DFT results

According to HSE06, corrected for spin-orbit coupling, NaInTe2 (I4/mcm) has a theoretical band gap of 1.30 eV. At the HSEsol level, inverse spinel CoGa2O4 (Imma) shows a theoretical Eg (direct) of 2.59 eV.